First-principles data

An O atom (neighbours Zn at 1.99 Å (which has 4 O), Zn at 2.05 Å (4 O), Zn at 2.06 Å (4 O), In at 2.26 Å (5 O)) in amorphous In-Zn oxide (In:Zn = 1:1) (defect-free, quenched sample 6) was studied in LAK ΔSCF on r2SCAN geometries (remark: not checked against measurements; a learned potential made the glass), where its oxygen 1s core-level binding energy minus its mean value in the film without defects equals 0.01 eV.

An O atom (bonded to 3 Hf at 2.09 to 2.18 Å; 1.1 Å from the defect's centre; 1.9 Å into the amorphous HfO2 from the interface) at an O vacancy (charge +2; 1.1 Å into the amorphous HfO2 from the interface) in a stack of amorphous HfO2 on single-layer WS2 was studied in PBEsol ΔSCF on HSE06+D3(BJ) geometries (remark: atoms' shifts narrowly missed their lab check; one small model of the interface; atoms move off their sites; the defect has rebonded away from its first site), where its defect-induced shift in the O 1s binding energy of the same atom equals 1.02 eV, its O 1s ΔBE, initial-state part (with defect minus without, same atom) equals 1.05 eV and its O 1s ΔBE, final-state part (with defect minus without, same atom) equals -0.03 eV.

An O atom (bonded to 1 Si at 1.61 Å and 1 As at 1.83 Å with an angle of 114°; bonded to the added As; 3.0 Å into the amorphous SiO2 from the interface at the Si face (0001) of 4H-SiC) at a Si dangling bond (backed by three O) with As in place of the Si (charge 0; 4.7 Å into the amorphous SiO2 from the interface at the Si face (0001) of 4H-SiC) in a stack of SiO2 on the (0001) and (000-1) surfaces of 4H-SiC was studied in HSE06 ΔSCF (remark: atoms' shifts narrowly missed their lab check; one small model of the interface), where its O 1s core-electron binding energy shift (ΔCEBE), zeroed at the interior average of the amorphous SiO2 film without the defect equals -0.78 eV.

An O atom (bonded to 2 Si at 1.61 to 1.62 Å with an angle of 131°; 2.6 Å from the defect's centre; 5.3 Å into the amorphous SiO2 from the interface) at an O dangling bond (backed by one Si) with F in place of the O (charge 0; 5.8 Å into the amorphous SiO2 from the interface) in a stack of SiO2/Si0.75Ge0.25(110) system with the in-plane lattice parameter fixed to that of Si was studied in HSE06 ΔSCF (remark: atoms' shifts narrowly missed their lab check; one small model of the interface), where its O 1s core-electron binding energy shift (ΔCEBE), zeroed at the interior average of the amorphous SiO2 film without the defect equals 0.11 eV.

An O atom (in ClHOTi; bonded to H and Ti; accepting an H bond from O, donating an H bond to O) of the adsorbed product of the step (O)2TiCl2* + H2O → (O)2TiCl(OH)* + HCl (earlier: TiCl4 binds at O-H and loses Cl as HCl, then the grafted group loses Cl as HCl to another O-H) on hydroxylated anatase TiO2(001) at a terminal OH coverage of 4.7 nm⁻² (surface coverage 0.78 nm⁻²) was studied in r2SCAN ΔSCF on r2SCAN+rVV10 geometries (remark: not checked against measurements; the real surface's full reconstruction is left out; the product may have lower forms), where its ΔBE(O 1s) vs. gas-phase H2O (reference O bonded to 2 H) equals -3.05 eV, its initial-state contribution to the oxygen 1s chemical shift from oxygen with 2 bonded hydrogen neighbours in H2O vapour equals 0.58 eV and its final-state effect on the O 1s core-electron binding energy shift from O bonded to 2 H in gaseous H2O equals -3.63 eV.

Within HSE06 ΔSCF on r2SCAN+rVV10 geometries, an O atom (in C5H5FeO3; bonded to O and C; one of 2 alike) of the adsorbed product of the step O-Fe(C5H5)* + O3 → O-Fe(C5H5O3)* (earlier: FeCp2 binds at O-H and loses Cp as CpH) on α-cristobalite SiO2(101) with 4.9 Q³ silanols/nm² (surface coverage 0.61 nm⁻²) (remark: not checked against measurements; the product may have lower forms; less sure, as electrons probably drifted into a level that the hole pulls down) is found to have an O 1s core-level shift with respect to O bound to another O in gaseous O3 of -2.53 eV.

Within PBEsol ΔSCF on r2SCAN geometries, antimony on the gallium site (Sb_Ga) in monoclinic indium gallium zinc oxide (InGaZnO4) (No. 10) (Ga and Zn ordered in rows, charge 0, atom: O with 2 Ga at 1.84 to 2.39 Å and 2 Zn at 1.94 to 1.96 Å, 4.1 Å from the defect) (remark: such values missed their lab check) is found to have an O 1s XPS chemical shift vs. the equivalent site in the defect-free crystal of -0.39 eV and an O 1s core-level binding energy shift relative to the average over O sites in the perfect crystal of -0.29 eV.

An O atom (of a hydroxyl; neighbours Zn at 1.96 Å (which has 4 O), Zn at 2.06 Å (4 O), In at 2.24 Å (5 O); H at 0.979 Å; 0.98 Å from the defect) at interstitial H (charge -1; as a hydroxyl; nearest metals Zn at 2.2 Å, In at 2.3 Å, In at 2.4 Å, In at 2.6 Å and Zn at 2.7 Å) in amorphous oxide of In and Zn in the atomic ratio 2:1 was studied in HSE06 ΔSCF on r2SCAN geometries (remark: a learned potential made the glass; it may ionize in a larger cell; metals trap two of the electrons, and in HSE06 such forms are almost never as stable as charge +1; includes a lasting rearrangement of the glass; without the cell's charged background, about 0.2 eV higher per unit of positive charge), where its oxygen 1s core-level binding energy minus its mean value in the film without defects equals 1.65 eV.

An O atom (bonded to 3 Hf at 2.03 to 2.24 Å; 2.5 Å from the defect's centre; 3.3 Å into the amorphous HfO2 from the interface) at an O vacancy (charge 0; 1.9 Å into the amorphous HfO2 from the interface) in a stack of amorphous HfO2 film on amorphous InGaZnO4 was studied in HSE06 ΔSCF (remark: atoms' shifts narrowly missed their lab check; one small model of the interface; includes a wider rearrangement of the stack; atoms move off their sites; the carrier is trapped on other atoms nearby), where its O 1s core-electron binding energy shift (ΔCEBE), zeroed at the interior average of the amorphous HfO2 film without the defect equals -0.27 eV.

Within HSE06 ΔSCF on r2SCAN geometries, an O atom (of a hydroxyl; neighbours In at 2.18 Å (which has 4 O), In at 2.24 Å (6 O), Ga at 2.24 Å (5 O); H at 0.976 Å; 0.98 Å from the defect) at interstitial H (charge -1; as a hydroxyl; nearest metals In at 2.4 Å, Ga at 2.6 Å, In at 2.8 Å, Ga at 3.1 Å and Ga at 3.3 Å) in amorphous oxide of In and Ga in the atomic ratio 1:1 (remark: a learned potential made the glass; metals trap two of the electrons, and in HSE06 such forms are almost never as stable as charge +1; without the cell's charged background, about 0.2 eV higher per unit of positive charge) is found to have an oxygen 1s core-level binding energy minus its mean value in the film without defects of 1.32 eV.

An O atom (bonded to 1 Si at 1.64 Å, 1 Hf at 2.16 Å and 1 Zr at 2.21 Å; 3.0 Å from the defect's centre; 0.1 Å into the orthorhombic Hf0.5Zr0.5O2 from the interface) at an O vacancy with added H (charge +1; 0.8 Å into the orthorhombic Hf0.5Zr0.5O2 from the interface) in a stack of interface model of orthorhombic Hf0.5Zr0.5O2(100) on a-SiO2 was studied in r2SCAN ΔSCF on HSE06 geometries (remark: atoms' shifts narrowly missed their lab check; one small model of the interface; the alloy is an ordered stand-in), where its defect-induced shift in the O 1s binding energy of the same atom equals 0.34 eV.

The aluminum-gallium pair (Al_Zr–Ga_Zr) in baddeleyite (zirconium(IV) oxide) (charge -2, atom: O with 1 Al at 1.92 Å and 2 Zr at 2.13 to 2.17 Å, 1.9 Å from the defect) was studied in r2SCAN ΔSCF (remark: such values missed their lab check), where its O 1s XPS chemical shift vs. the equivalent site in the defect-free crystal equals -0.89 eV, its O 1s core-level binding energy shift relative to the average over O sites in the perfect crystal equals -0.66 eV, its O 1s initial-state CLS vs. the equivalent site in defect-free bulk equals -0.95 eV and its screening contribution to the O 1s binding-energy shift with respect to the corresponding site in the pristine crystal equals 0.06 eV.

Within r2SCAN ΔSCF on HSE06 geometries, an O atom (bonded to 2 Si at 1.62 to 1.64 Å with an angle of 167°; 5.4 Å from the defect's centre; 0.5 Å into the amorphous Si4O5N2 from the interface) at an N vacancy (charge 0; spin moment 1 μB; 1.6 Å into the amorphous Si4O5N2 from the interface) in a stack of Si4O5N2/Si(001) interface (remark: atoms' shifts narrowly missed their lab check; one small model of the interface; the mean of any spin-split line; the carrier is trapped on other atoms nearby) is found to have an O 1s core-electron binding energy shift (ΔCEBE), zeroed at the interior average of the amorphous Si4O5N2 film without the defect of -0.94 eV.

Within r2SCAN ΔSCF on HSE06+D3(BJ) geometries, an O atom (bonded to 3 Hf at 2.15 to 2.31 Å; 0.0 Å from the defect's centre; 2.0 Å into the amorphous HfO2 from the interface) at an O dangling bond (backed by three Hf) (charge -1; 2.0 Å into the amorphous HfO2 from the interface) in a stack of amorphous HfO2 on monolayer MoS2 (remark: atoms' shifts narrowly missed their lab check; one small model of the interface) is found to have a defect-induced shift in the O 1s binding energy of the same atom of -2.49 eV.

Within HSE06 ΔSCF on r2SCAN+rVV10 geometries, a surface O atom (bonded to H and 3 La; 0.5 Å above the adsorbate-free surface's top heavy atom) beside reacted EtSH (split into C2H5S (on La) and H (on O)) on clean h-La2O3(0001) surface (surface coverage 0.83 nm⁻²) (remark: its lab check passed, but had no case like this; the substrate's O line converged slowly; other products may be lower; a little less sure, as it converged slowly) is found to have an O 1s BE shift from the substrate signal of 3.00 eV.

Within HSE06 ΔSCF on r2SCAN geometries, an O atom (neighbours Ga at 1.85 Å (which has 4 O), Ga at 1.90 Å (4 O), Ga at 1.92 Å (5 O); 3.09 Å from the defect) at an O vacancy holding one H (charge -1; as H on metal; the missing O was bonded to 3 Ga; nearest metals Ga at 1.8 Å, Ga at 1.8 Å, Ga at 2.6 Å, Ga at 3.4 Å and Ga at 3.5 Å) in amorphous oxide of In and Ga in the atomic ratio 1:5 (remark: not checked against measurements; a learned potential made the glass; metals trap two of the electrons, and in HSE06 such forms are almost never as stable as charge +1; includes a lasting rearrangement of the glass; without the cell's charged background, about 0.2 eV higher per unit of positive charge) is found to have an oxygen 1s core-level binding energy minus its mean value in the film without defects of -0.13 eV.

Within HSE06 ΔSCF on r2SCAN+rVV10 geometries, an O atom (in a molecule with no bond to the surface; bonded to C; accepting 2 H bonds from O) of intact adsorbed butanal on hydroxylated α-Al2O3(0001) slab carrying 15.3 bridging OH groups per square nanometer of surface (surface coverage 0.73 nm⁻²) (remark: not checked against measurements; less sure, as electrons probably drifted into a level that the hole pulls down) is found to have a core-level O 1s binding-energy shift (relative to O bonded to C in gaseous butanal) of -1.38 eV.

Lu on Hf's site next to S on O's site in monoclinic HfO2 (P21/c) (charge +1, on the O site with 3 Hf at 2.04 to 2.14 Å, atom: O with 1 S at 1.72 Å, 2 Hf at 2.14 to 2.49 Å and 1 Lu at 2.21 Å, 1.7 Å from the defect) was studied in r2SCAN ΔSCF (remark: such values missed their lab check), where its O 1s XPS chemical shift vs. the equivalent site in the defect-free crystal equals 2.07 eV, its O 1s core-level binding energy shift relative to the average over O sites in the perfect crystal equals 1.83 eV, its O 1s initial-state CLS vs. the equivalent site in defect-free bulk equals 2.24 eV and its screening contribution to the O 1s binding-energy shift with respect to the corresponding site in the pristine crystal equals -0.17 eV.

Within r2SCAN ΔSCF, an O atom (neighbours Ga at 1.92 Å (which has 5 O), Zn at 2.03 Å (4 O), In at 2.19 Å (4 O), In at 2.27 Å (6 O); 2.66 Å from the defect) at an O vacancy holding two H (charge 0; as two H on metals; the missing O was bonded to 1 In, 1 Ga and 1 Zn; nearest metals Ga at 1.7 Å, Zn at 2.1 Å, In at 2.2 Å, Zn at 3.4 Å and Ga at 3.5 Å) in non-crystalline In–Ga–Zn oxide with [In]:[Ga]:[Zn] = 2:1:2 (remark: not checked against measurements; a learned potential made the glass) is found to have an oxygen 1s core-level binding energy minus its mean value in the film without defects of 0.29 eV.

An O atom (bonded to 1 Si at 1.62 Å and 1 Sb at 1.98 Å with an angle of 135°; bonded to the added Sb; 1.7 Å into the amorphous SiO2 from the interface) at a Si dangling bond (backed by three O) with Sb in place of the Si (charge 0; 3.0 Å into the amorphous SiO2 from the interface) in a stack of SiO2/Si(001) interface was studied in PBEsol ΔSCF on HSE06 geometries (remark: atoms' shifts narrowly missed their lab check; one small model of the interface), where its defect-induced shift in the O 1s binding energy of the same atom equals -0.83 eV, its O 1s ΔBE, initial-state part (with defect minus without, same atom) equals -0.25 eV and its O 1s ΔBE, final-state part (with defect minus without, same atom) equals -0.58 eV.

Within PBEsol ΔSCF on HSE06 geometries, an O atom (bonded to 3 Ga at 1.88 to 1.97 Å; 4.8 Å from the defect's centre; 1.4 Å into the β-Ga2O3 from the interface) at an O vacancy (charge 0; 6.0 Å into the β-Ga2O3 from the interface) in a stack of β-phase Ga2O3(-201) with an amorphous Al2O3 overlayer (remark: atoms' shifts narrowly missed their lab check; one small model of the interface; the glass has partly ordered) is found to have a defect-induced shift in the O 1s binding energy of the same atom of -0.04 eV, an O 1s ΔBE, initial-state part (with defect minus without, same atom) of -0.01 eV and an O 1s ΔBE, final-state part (with defect minus without, same atom) of -0.03 eV.

An O atom (bonded to 2 O) of intact adsorbed O3 on uncovered (100) face of Si0.5Ge0.5, reconstructed into asymmetric dimers with primitive (2×2) periodicity (surface coverage 0.82 nm⁻²) was studied in HSE06 ΔSCF on r2SCAN+rVV10 geometries (remark: not checked against measurements; one random arrangement of the alloy; at best metastable, as a reacted form is lower; less sure, as electrons probably drifted into a level that the hole pulls down), where its O 1s core-level shift relative to O bonded to 2 O in gas-phase O3 equals -9.46 eV.

An O atom (neighbours In at 2.04 Å (which has 5 O), In at 2.10 Å (6 O), In at 2.34 Å (4 O); 1.99 Å from the defect) at an O vacancy holding one H (charge -1; as H on metal; the missing O was bonded to 3 In and 1 Ga; nearest metals Ga at 2.0 Å, In at 2.3 Å, In at 2.3 Å, In at 2.4 Å and Ga at 2.8 Å) in non-crystalline In–Ga–Zn oxide with [In]:[Ga]:[Zn] = 2:3:1 was studied in r2SCAN ΔSCF (remark: not checked against measurements; a learned potential made the glass; it may ionize in a larger cell; metals trap two of the electrons, and in HSE06 such forms are almost never as stable as charge +1; includes a lasting rearrangement of the glass; without the cell's charged background, about 0.2 eV higher per unit of positive charge), where its oxygen 1s core-level binding energy minus its mean value in the film without defects equals -1.21 eV.

Within PBEsol ΔSCF on r2SCAN geometries, an added O atom (bonded to 1 Pt at 2.00 Å and 2 Hf at 2.06 to 2.07 Å; 1.9 Å into the monoclinic HfO2(010) from the electrode's outer plane) at interstitial O (1.9 Å into the monoclinic HfO2(010) from the electrode's outer plane) in a stack of monoclinic HfO2(010) between Pt(111) electrodes (remark: atoms' shifts narrowly missed their lab check; one small model of the interface; the shift's zero is unsure by a few tenths of an eV) is found to have a binding-energy shift of the O 1s photoelectron line from its mean position in defect-free m-HfO2(010) at 3–5.5 Å from the metal of -0.73 eV, an initial-state term of ΔE_B(O 1s) relative to the mean E_B at 3–5.5 Å from the metal in defect-free monoclinic HfO2(010) of -0.04 eV and an O 1s ΔBE, final-state part (ref. mean line 3–5.5 Å from the metal in defect-free m-HfO2(010)) of -0.69 eV.